We ran HSE06 on VTi7CN7 [R3m, no. 160] and found that its ΔE_f is -1.65 eV atom⁻¹.

We ran HSE06 on Zn4SiGeO8 [I-4] and found that its ΔE_f is -1.93 eV atom⁻¹.